First-principles data

- rhombohedral Pb₃HgS₄ in R3̄m: PET-OMat-S (machine-learned potential) elastic constant C11 -12.19 GPa, elastic constant C12 135.8 GPa, elastic constant C13 42.06 GPa, elastic constant C33 76.69 GPa, elastic constant C44 -99.88 GPa
- monoclinic Li₂CoGeO₄ in P2/m: SCAN largest spin moment on one atom 2.636 μB